Simulation summary

Sr3AlGaAs4 in C2 by r2SCAN0 (remark: doubtful: it includes the strain energy of another functional's geometry) → ΔH$_{mix}$ relative to Sr$_3$Ga$_2$As$_4$ (C2/c) and Sr$_3$Al$_2$As$_4$ (C2/c) 0.443 meV per atom